DFT results

r²SCAN gives Zr3Bi (space group I-4) a formation energy of -0.3 eV per atom. r²SCAN gives CuGa2AsS2 (space group I-4m2) a formation energy of -0.6 eV per atom. r²SCAN gives scandium silver sulfide (Sc3AgS) (space group Pnma) a formation energy of -0.9 eV per atom. r²SCAN predicts that ordered Mg0.2Zn0.8Te (space group P3m1) has a formation energy of -0.7 eV per atom. r²SCAN+U gives Cu3Co3Te2O12 (space group R-3) a formation energy of -1.1 eV per atom. r²SCAN predicts that intermetallic HfZrCu2Ga2 (space group P-6m2) has a formation energy of -0.5 eV per atom. HSE06 predicts that calcium lead oxide (Ca6PbO8) (space group Fm-3m) has a formation energy of -2.6 eV per atom. r²SCAN predicts that Ca2CuZn2As3 (space group P63/mmc) has a formation energy of -0.9 eV per atom. HSE06 predicts that double perovskite Sr2SmNbO6 has a formation energy of -3.1 eV per atom. r²SCAN predicts that intermetallic NbPd6Al (space group P4/mmm) has a formation energy of -0.6 eV per atom. r²SCAN gives Sc6Se2S3 (space group C2/m) a formation energy of -1.8 eV per atom. r²SCAN gives silver tin antimonide (AgSn2Sb3) (space group Cc) a formation energy of 0.0 eV per atom. r²SCAN predicts that titanium vanadium carbide (Ti5VC4) (space group C2/m) has a formation energy of -0.8 eV per atom. optB86b-vdW predicts that intermetallic Ba4Cu (space group Cmce) has a formation energy of 0.0 eV per atom. r²SCAN predicts that scandium thallium boride (Sc3TlB) (space group Pm-3m) has a formation energy of -0.4 eV per atom. r²SCAN gives intermetallic Ag3Zn (space group Cmce) a formation energy of 0.0 eV per atom. r²SCAN predicts that La2BiTe (space group R-3m) has a formation energy of -1.6 eV per atom. r²SCAN gives Rh5GeSi2 (space group P2/m) a formation energy of -0.7 eV per atom. r²SCAN predicts that V3Ga2N (space group P4132) has a formation energy of -0.7 eV per atom. r²SCAN gives calcium gallium germanide (Ca3Ga2Ge3) (space group Pnma) a formation energy of -0.6 eV per atom. r²SCAN+rVV10 predicts that TiCu6Zn (space group C2/m) has a formation energy of -0.1 eV per atom. HSE06 predicts that CaMg2Sb2 (space group P-3m1) has a formation energy of -0.8 eV per atom. r²SCAN+rVV10 predicts that InSbO3 (space group R-3) has a formation energy of -1.4 eV per atom. r²SCAN predicts that magnesium palladium telluride (MgPdTe) (space group F-43m) has a formation energy of -0.7 eV per atom.